symmetric Σ19 [1-10] (116) tilt boundary of BCC molybdenum by DFT-PBEsol (remark: not checked against measurements) => work of separation 4.93 J/m²